Q: What does r2SCAN+rVV10 give for a 2D form of PtSnSe4 (C2/m) (2 layers thick)?
A: The cleavage energy is 0.3 J/m².

Task: estimate the SevenNet-l3i5+D3(BJ) (machine-learned potential) result for a 2D form of PtSnO4 (C2/m) (2 layers thick).
Answer: cleavage energy 0.4 J/m²

Task: estimate the rVV10 result for a sheet of ScAgP2Se6 (P-31c) (3 layers).
Answer: cleavage energy 0.4 J/m²

Q: What does LDA give for a 2D form of ZrS2 (R-3m) (2 layers thick)?
A: The cleavage energy is 0.3 J/m².

Q: What does SevenNet-0+D3(BJ) (machine-learned potential) give for a 2D form of SbSeCl (R-3m) (3 layers thick)?
A: The cleavage energy is 0.3 J/m².

Task: estimate the r2SCAN+rVV10 result for a 2D form of SnGe2Te3 (P3m1) (2 layers thick).
Answer: cleavage energy 0.9 J/m²

Task: estimate the r2SCAN+D3(BJ) result for a 2D form of ordered HfS0.5Se1.5 (P2/m) (2 layers thick).
Answer: cleavage energy 0.4 J/m²

Q: What does rVV10 give for a 2D form of GeTe (R-3m) (1L nanosheet)?
A: The cleavage energy is 0.4 J/m².